## gas-phase dissociative electron attachment e⁻ + AlMe2(StBu) → AlMe2⁻ + StBu
ωB97M-V//ωB97X-D3(BJ) results
remark: not checked against measurements
thermochemical reaction threshold ΔE(0 K): 3.13 eV

## the gas-phase dissociative ionization e⁻ + CrO2 → CrO + O⁺ + 2 e⁻
r²SCAN-D4//ωB97X-D3(BJ) results
remark: not checked against measurements
thermochemical reaction threshold ΔE(0 K): 19.13 eV

## gas-phase DI channel e⁻ + GeF2(NH2) → 2e⁻ + GeF(NH2)⁺ + F
r²SCAN-D4//ωB97X-D3(BJ) results
remark: not checked against measurements
thermochemical reaction threshold ΔE(0 K): 12.90 eV

## gas-phase dissociative electron attachment e⁻ + SiMe(OEt) → SiMe + OEt⁻
r²SCAN-D4//ωB97X-D3(BJ) results
remark: not checked against measurements
thermochemical reaction threshold ΔE(0 K): 2.94 eV

## gas-phase CH2F⁺ formation via e⁻ + CH2FCF2 → CF2 + CH2F⁺ + 2e⁻, parent molecule: 1,1,2-trifluoroethyl radical
r²SCAN-D4//ωB97X-D3(BJ) results
remark: not checked against measurements
thermochemical reaction threshold ΔE(0 K): 11.82 eV

## electron-attachment-induced fragmentation of vapor-phase SnH2(NH2) into SnH(NH2)⁻ and neutral H
PBE0-D3(BJ)//ωB97X-D3(BJ) results
remark: not checked against measurements
thermochemical reaction threshold ΔE(0 K): 0.93 eV

## the gas-phase dissociative electron attachment e⁻ + Zr(NH2)3(NMe2) → Zr(NH2)2(NMe2) + NH2⁻
PBE0-D3(BJ)//ωB97X-D3(BJ) results
remark: not checked against measurements
thermochemical reaction threshold ΔE(0 K): 3.53 eV

## the gas-phase dissociative ionization e⁻ + Ta(OH)2 → Ta(OH)⁺ + OH + 2 e⁻
B2GP-PLYP-D3(BJ)//ωB97X-D3(BJ) results
remark: not checked against measurements; a ground state's spin is unsure; spin-contaminated
thermochemical reaction threshold ΔE(0 K): 12.73 eV

## ion-pair process e⁻ + W(CO)2(N2) → [W(CO)(N2)]⁻ + [CO]⁺ + e⁻ (gas phase)
B2GP-PLYP-D3(BJ)//ωB97X-D3(BJ) results
remark: not checked against measurements
thermochemical reaction threshold ΔE(0 K): 15.36 eV

## gas-phase dissociative electron attachment e⁻ + RhMeF → RhF⁻ + CH3
CCSD(T)//ωB97X-D3(BJ) results
remark: not checked against measurements; a ground state's spin is unsure
thermochemical reaction threshold ΔE(0 K): 0.91 eV

## gas-phase electron-impact dissociative ionization e + MnO(OH)2 → MnO(OH)⁺ + OH + 2e
r²SCAN-D4//ωB97X-D3(BJ) results
remark: not checked against measurements
thermochemical reaction threshold ΔE(0 K): 12.71 eV

## electron-attachment-induced fragmentation of vapor-phase HfOI into HfO⁻ and neutral I
B2GP-PLYP-D3(BJ)//ωB97X-D3(BJ) results
remark: not checked against measurements; includes a large, rough spin-orbit shift
thermochemical reaction threshold ΔE(0 K): 2.45 eV

## gas-phase ion-pair formation e⁻ + ZnEt(NCO) → Zn(NCO)⁻ + C2H5⁺ + e⁻
B2GP-PLYP-D3(BJ)//ωB97X-D3(BJ) results
remark: not checked against measurements
thermochemical reaction threshold ΔE(0 K): 8.89 eV

## gas-phase dissociative ionization e⁻ + Si(OH)2(OMe) → Si(OH)2⁺ + OCH3 + 2 e⁻
CCSD(T)//ωB97X-D3(BJ) results
remark: not checked against measurements
thermochemical reaction threshold ΔE(0 K): 12.00 eV

## gas-phase dissociative ionization e⁻ + ZrCl3(acac) → ZrCl3 + acac⁺ (rearranged) + 2 e⁻, acac: acetylacetonato
r²SCAN-D4//ωB97X-D3(BJ) results
remark: not checked against measurements
thermochemical reaction threshold ΔE(0 K): 13.53 eV

## H⁺ fragment ion production via e⁻ + IrH2Cl → IrHCl + H⁺ + 2e⁻ in the gas phase
r²SCAN-D4//ωB97X-D3(BJ) results
remark: not checked against measurements
thermochemical reaction threshold ΔE(0 K): 16.79 eV

## gas-phase dissociative electron attachment e⁻ + SiMe2(SiMe3) → SiMe2⁻ + SiMe3
r²SCAN-D4//ωB97X-D3(BJ) results
remark: not checked against measurements
thermochemical reaction threshold ΔE(0 K): 1.85 eV

## gas-phase ion-pair formation e⁻ + Sn(OH)(Me-amd) → Sn(OH)⁺ + Me-amd⁻ + e⁻, Me-amd: N,N'-dimethylacetamidinato
ωB97M-V//ωB97X-D3(BJ) results
remark: not checked against measurements
thermochemical reaction threshold ΔE(0 K): 8.47 eV

## gas-phase dissociative electron attachment e⁻ + Zr(NH2)2(NMe2)2 → Zr(NH2)2(NMe2) + NMe2⁻
PBE0-D3(BJ)//ωB97X-D3(BJ) results
remark: not checked against measurements
thermochemical reaction threshold ΔE(0 K): 3.16 eV

## the gas-phase dissociative ionization e⁻ + BaO → Ba + O⁺ + 2 e⁻
r²SCAN-D4//ωB97X-D3(BJ) results
remark: not checked against measurements
thermochemical reaction threshold ΔE(0 K): 19.90 eV

## gas-phase negative ion formation via e⁻ + SbOBr → SbBr + O⁻
B2GP-PLYP-D3(BJ)//ωB97X-D3(BJ) results
remark: not checked against measurements
thermochemical reaction threshold ΔE(0 K): 3.10 eV

## I⁺ fragment ion production via e⁻ + ZrI3 → ZrI2 + I⁺ + 2e⁻ in the gas phase
CCSD(T)//ωB97X-D3(BJ) results
remark: not checked against measurements; includes a large, rough spin-orbit shift
thermochemical reaction threshold ΔE(0 K): 13.97 eV

## ion-pair process e⁻ + IrBr(CO)2 → [IrBr(CO)]⁻ + [CO]⁺ + e⁻ (gas phase)
PBE0-D3(BJ)//ωB97X-D3(BJ) results
remark: not checked against measurements
thermochemical reaction threshold ΔE(0 K): 13.46 eV

## the gas-phase dissociative ionization e⁻ + SiPh(OMe) → Si(OMe) + Ph⁺ + 2 e⁻
CCSD(T)//ωB97X-D3(BJ) results
remark: not checked against measurements
thermochemical reaction threshold ΔE(0 K): 11.96 eV

## gas-phase ion-pair dissociation e⁻ + AsF2Br → AsFBr⁺ + F⁻ + e⁻
PBE0-D3(BJ)//ωB97X-D3(BJ) results
remark: not checked against measurements
thermochemical reaction threshold ΔE(0 K): 10.05 eV

## the gas-phase dissociative ionization e⁻ + SeH(tBu) → SeH + tBu⁺ + 2 e⁻
B2GP-PLYP-D3(BJ)//ωB97X-D3(BJ) results
remark: not checked against measurements
thermochemical reaction threshold ΔE(0 K): 9.20 eV

## gas-phase ion-pair formation e⁻ + GaMe2(SH) → GaMe2⁺ + SH⁻ + e⁻
CCSD(T)//ωB97X-D3(BJ) results
remark: not checked against measurements
thermochemical reaction threshold ΔE(0 K): 7.56 eV

## gas-phase dissociative electron attachment e⁻ + GaH3(SMe2) → GaH3⁻ + Me2S
ωB97M-V//ωB97X-D3(BJ) results
remark: not checked against measurements
thermochemical reaction threshold ΔE(0 K): 0.46 eV

## gas-phase dissociative ionization e⁻ + RuCpCl → RuCl + Cp⁺ + 2 e⁻
r²SCAN-D4//ωB97X-D3(BJ) results
remark: not checked against measurements
thermochemical reaction threshold ΔE(0 K): 12.64 eV

## the gas-phase dissociative electron attachment e⁻ + SiCl2BrI → SiCl2Br⁻ + I
ωB97M-V//ωB97X-D3(BJ) results
remark: not checked against measurements
thermochemical reaction threshold ΔE(0 K): -0.07 eV

## formation of the C2HF⁺ fragment ion via e⁻ + CHF=CF → C2HF⁺ + F + 2e⁻ in the gas phase, parent molecule: 1,2-difluorovinyl radical
CCSD(T)//ωB97X-D3(BJ) results
remark: not checked against measurements
thermochemical reaction threshold ΔE(0 K): 13.49 eV

## gas-phase dissociative electron attachment e⁻ + SnMe(OMe) → Sn(OMe) + CH3⁻
PBE0-D3(BJ)//ωB97X-D3(BJ) results
remark: not checked against measurements
thermochemical reaction threshold ΔE(0 K): 2.49 eV